Simulation summary

Task: estimate the LAK on r²SCAN geometries result for a Ga atom (bonded to 4 O at 1.84 to 1.89 Å) (the higher in coupling of 2 such) in a-InGaZnO4 cooled at a rate of 270 × 10¹² K/s (defect-free, quenched sample 1) (remark: such values missed their lab check; a learned potential made the glass).
Answer: ⁷¹Ga quadrupolar coupling constant C_Q 13.7 MHz